Computed values

crystal  symmetry  system  theory  lowest optical phonon frequency at Γ (imaginary shown as negative) [cm-1]
ordered Cd0.25Zn0.75Se0.75Te0.25  No. 156  +1.5% uniaxial deformation along [11-20], cell otherwise fixed  Stillinger-Weber (force field)  44.36